Computed values

Cr2P5O16(100) surface in P2/c (half a plane of O termination above half a plane of O and O) was studied in r2SCAN, where its moment within spheres of topmost atoms (Cr) equals 2.22 μB.
Within r2SCAN, HfMnGe(10-10) surface in P-62m (Hf termination above Ge) is found to have a moment within spheres of topmost atoms (Hf) of 0.06 μB and a moment within spheres of topmost atoms (Mn) of 3.88 μB.
Within r²SCAN+U, olivine FePO4(010) surface (O termination above FePO2) is found to have a moment within spheres of topmost atoms (Fe) of 3.88 μB.
GdCu(100) surface in Pm-3m (half a plane of Cu termination above Gd) was studied in r2SCAN, where its moment within spheres of topmost atoms (Gd) equals 7.12 μB.
Within r²SCAN+U, farringtonite-type MgCo2(PO4)2(010) surface (CoO (out of CoO2) termination above PO, O (out of CoO2) and O) is found to have a moment within spheres of topmost atoms (Co) of 2.39 μB.
SrCrP2O7(100) surface in P2_1/c (Sr termination above O) was studied in r²SCAN+U, where its moment within spheres of topmost atoms (Cr) equals 3.03 μB.
Within r2SCAN, SrCeI4(010) surface in C2/c (2 I termination above Sr) is found to have a moment within spheres of topmost atoms (Ce) of 1.46 μB.
Sr2IrO5(100) surface in Pnma (SrO2 (out of SrIrO2) termination above O, Ir (out of SrIrO2) and O) was studied in r2SCAN, where its moment within spheres of topmost atoms (Ir) equals 0.95 μB.
The (111) surface of Cs2KFeF6 in Fm-3m (ending in half a plane of K over Cs) was studied in r²SCAN+U, where its moment within spheres of topmost atoms (Fe) equals 4.05 μB.
HfMnSi(001) surface in Pnma (Hf termination above Si) was studied in r2SCAN, where its moment within spheres of topmost atoms (Mn) equals 3.59 μB.
LiEu2IrO6(010) surface in P2_1/c (O termination above O) was studied in r2SCAN, where its moment within spheres of topmost atoms (Eu) equals 6.14 μB and its moment within spheres of topmost atoms (Ir) equals 0.95 μB.
Within r2SCAN, MnNi5(010) surface in Cmmm (2 Ni termination above MnNi) is found to have a moment within spheres of topmost atoms (Ni) of 0.89 μB and a moment within spheres of topmost atoms (Mn) of 3.51 μB.
Within r2SCAN, the (10-1) surface of Zr2CoP in P21/m (ending in 2 Zr over CoP) is found to have a moment within spheres of topmost atoms (Co) of 0.12 μB.
Gd3Ir(001) surface in Pnma (2 Gd termination above Gd) was studied in r2SCAN, where its moment within spheres of topmost atoms (Gd) equals 7.22 μB.
The (001) surface of ScCoSi in Pnma (ending in Sc over Si) was studied in r2SCAN, where its moment within spheres of topmost atoms (Co) equals 1.05 μB.
The (10-1) surface of Sr2NiUO6 in P21/c (ending in half a plane of O over half a plane of O and O) was studied in r²SCAN+U, where its moment within spheres of topmost atoms (Ni) equals 1.59 μB.
Within r2SCAN, V6MnGa(110) surface in Pm-3 (half a plane of V termination above 2 V and MnGa) is found to have a moment within spheres of topmost atoms (V) of 1.25 μB.
Within r2SCAN, Sr2Co2O5(010) surface in Cc (2 O termination above O) is found to have a moment within spheres of topmost atoms (Co) of 2.59 μB.
alpha-NaFeO2(10-17) surface (half a plane of Na termination above O) was studied in r²SCAN+U, where its moment within spheres of topmost atoms (O) equals 0.33 μB and its moment within spheres of topmost atoms (Fe) equals 3.90 μB.
Within r2SCAN, MgMn2Se3(101) surface in Immm (MnSe termination above MgSe) is found to have a moment within spheres of topmost atoms (Mn) of 4.28 μB.
Within r2SCAN, the (100) surface of TiIr in Pm-3m (ending in half a plane of Ir over Ti) is found to have a moment within spheres of topmost atoms (Ir) of 0.24 μB.
LaFeSi2(100) surface in Cmcm (LaFeSi2 termination above LaFeSi2) was studied in r2SCAN, where its moment within spheres of topmost atoms (Fe) equals 2.43 μB.
Sr2MnTiO6(111) surface in Fm-3m (half a plane of Mn termination above SrO3) was studied in r²SCAN+U, where its moment within spheres of topmost atoms (Mn) equals 2.22 μB.
NaCuZr2F11(010) surface in P-1 (half a plane of CuF2 termination above F) was studied in r2SCAN, where its moment within spheres of topmost atoms (Cu) equals 0.75 μB.
The (110) surface of C15 NbCo2 in Fd-3m (ending in half a plane of Co over NbCo) was studied in r2SCAN, where its moment within spheres of topmost atoms (Co) equals 2.02 μB.
Ce2NiGa10(107) surface in I4/mmm (Ga termination above 2 Ga) was studied in r2SCAN, where its moment within spheres of topmost atoms (Ce) equals 1.00 μB.
La2Fe2I(10-14) surface in P6_3/mmc (2 La termination above Fe2I) was studied in r²SCAN+rVV10, where its moment within spheres of topmost atoms (Fe) equals 2.70 μB.
The (100) surface of MnFeB2 in P21/m (ending in MnB over FeB) was studied in r2SCAN, where its moment within spheres of topmost atoms (Mn) equals 2.88 μB and its moment within spheres of topmost atoms (Fe) equals 2.26 μB.
EuMoO4F(010) surface in P2_1/c (O termination above O) was studied in r2SCAN, where its moment within spheres of topmost atoms (Eu) equals 5.93 μB.
Ti2VC2(010) surface in C2/m (Ti2VC2 termination above Ti2VC2) was studied in r2SCAN, where its moment within spheres of topmost atoms (V) equals 0.70 μB.
The (112) surface of SrFe2(P2O7)2 in P-1 (ending in O over half a plane of O and O) was studied in r²SCAN+U, where its moment within spheres of topmost atoms (Fe) equals 3.86 μB.
Within r2SCAN, Gd2Mo2C3(100) surface in C2/m (half a plane of C termination above Gd) is found to have a moment within spheres of topmost atoms (Gd) of 6.97 μB.